| crystal | system | theory | remark | result |
|---|---|---|---|---|
| MgO(100) slab, bare before O was replaced by 2 F at 0.7 per nm² | recoil ejection of F from the surface, F atom 1.86 Å below the topmost atom, with 5 F-Mg bonds to the surface, 15.3 eV recoil along the outward surface normal, 1.41 nm² cell, 0 K, single trajectory | r2SCAN molecular dynamics | - | force pulling the F back (at 4.37 fs) 3.95 eV/Å; force pulling the F back (at 9.06 fs) 6.43 eV/Å; force pulling the F back (at 13.37 fs) 4.44 eV/Å; force pulling the F back (at 19.73 fs) 2.68 eV/Å; force pulling the F back (at 25.43 fs) 2.35 eV/Å; force pulling the F back (at 32.48 fs) 1.93 eV/Å |
| amorphous In-Ga-Zn oxide (In:Ga:Zn = 1:3:2) | O atom (neighbours Ga at 1.93 Å (which has 4 O), Zn at 2.02 Å (4 O), Zn at 2.02 Å (4 O), In at 2.11 Å (4 O); 3.98 Å from the defect) at an O vacancy (charge 0; the missing O was bonded to 1 In, 2 Ga and 1 Zn; nearest metals In at 1.6 Å, Ga at 2.0 Å, Zn at 2.1 Å, Ga at 2.2 Å and Zn at 3.6 Å), 1 eV broadening, energy scale calibrated to ZnO's measured peak | LAK with a full core hole on r2SCAN geometries | such values missed their lab check; a learned potential made the glass | onset of the O K-edge absorption (where the cross-section reaches 0.25 Mb) 532.28 eV; centroid of the O K-edge absorption (over 528 to 548 eV) 538.70 eV; peak energy of the O K-edge absorption (1st of 4 peaks) 533.9 eV; peak energy of the O K-edge absorption (2nd of 4 peaks) 535.9 eV; peak energy of the O K-edge absorption (3rd of 4 peaks) 540.0 eV; peak energy of the O K-edge absorption (4th of 4 peaks) 543.9 eV |
| bare monoclinic HfO2(-111) | band of the antisymmetric C-H stretch of CH3 bonded to N (the 2nd highest in wavenumber of 3 such; 2 modes per cell) at the reacting site after the step SiMe2(NMe2)2 → SiMe2(NMe2)* + NMe2*, 1.3 nm² cell | PBEsol | not checked against measurements; the product may have lower forms; rough, from few k-points | infrared intensity (per cell, summed over both in-plane directions) 67 km/mol |
| amorphous indium gallium zinc oxide with an atomic ratio of In:Ga:Zn = 1:4:1 | O atom (bonded to 1 In, 1 Ga and 1 Zn; 2.67 Å from the defect) at interstitial H (charge +1; as a hydroxyl; nearest metals Ga at 2.4 Å, Ga at 2.4 Å, Zn at 2.4 Å, Ga at 2.8 Å and Zn at 3.1 Å) | HSE06 on r2SCAN geometries | such values missed their lab check; a learned potential made the glass | quadrupole coupling C_Q of ¹⁷O 5.27 MHz |